DFT results

Rh2Cu (P-3m1), neutral Rh vacancy, 27-atom cell / r2SCAN+D3(BJ) / density of electronic states g(E) within roughly 0.4 eV on either side of the Fermi level: 1.156 states/eV per atom
Hf3Zr2S6Te4 (P1) / r2SCAN+D3(BJ) / density of electronic states g(E) within roughly 0.4 eV on either side of the Fermi level: 0.197 states/eV per atom
WCrFe (Imma), Nb dopant on a W site (Nb$_{\mathrm{W}}$), 1 in 12 / DFT-HSE06 / density of electronic states g(E) within roughly 0.4 eV on either side of the Fermi level: 0.652 states/eV per atom
Zr$_{6}$C$_{5}$ (C2/m), Ge dopant on a C site (Ge$_{\mathrm{C}}$) (site 1 of 3), 1 in 15 / TM / density of electronic states g(E) within roughly 0.4 eV on either side of the Fermi level: 0.295 states/eV per atom
SrLaAuIn (F$\bar{4}$3m), Ba dopant on a La site (Ba$_{\mathrm{La}}$), 1 in 8 / DFT-PBEsol / density of electronic states g(E) within roughly 0.4 eV on either side of the Fermi level: 0.671 states/eV per atom
CaRu$_{2}$BSnSi (P4mm) / rSCAN / density of electronic states g(E) within roughly 0.4 eV on either side of the Fermi level: 0.277 states/eV per atom
ScPtGa (P$\bar{6}$2m), W dopant on a Sc site (W$_{\mathrm{Sc}}$), 11.1% W / DFT-PBEsol / density of electronic states g(E) within roughly 0.4 eV on either side of the Fermi level: 0.535 states/eV per atom
Sr$_{2}$Mg$_{5}$In$_{3}$ (C222), Ba dopant on a Sr site (Ba$_{\mathrm{Sr}}$), 1 in 6 / DFT-r2SCAN / density of electronic states g(E) within roughly 0.4 eV on either side of the Fermi level: 0.447 states/eV per atom